First-principles data

formula; system; method; remark; result
TiN(111), with a full layer of O in the places of the next N, and H on one O in three; "reaction Ru(PhEt)(Et-chd) → C16H21Ru* + H* (by C-H scission; Ru(PhEt)(Et-chd) = (1-ethyl-1,4-cyclohexadiene)(ethylbenzene)ruthenium), 0.93 nm² cell"; optB88-vdW//r²SCAN+rVV10; not checked against measurements; reaction energy (from the separated reactants to the adsorbed products) 0.85 eV
amorphous HfO2 with 6.7 OH per nm²; "reaction SiMe3(NEt2) → SiMe3* + NEt2* (with one of the surface's OH pulled off it and onto the Si, so that the unit has no bond to the surface; SiMe3(NEt2) = (diethylamino)trimethylsilane), 1.19 nm² cell, gas at 10 Pa"; transition-state theory on HSE06-D3(BJ)//r²SCAN+rVV10; "r2SCAN+rVV10 missed its lab check on sticking probabilities; a product has no bond to the surface, and might desorb; one patch of a glass that a learned potential made; the product can fall back, so it assumes a further step that takes 1 s; with estimated vibrations"; "log10 of the net rate per site in s⁻¹, ignoring competing reactions (150 °C) -10.4; log10 of the net rate per site in s⁻¹, ignoring competing reactions (250 °C) -10.9; log10 of the net rate per site in s⁻¹, ignoring competing reactions (350 °C) -11.9; log10 of the net rate per site in s⁻¹, ignoring competing reactions (450 °C) -12.7"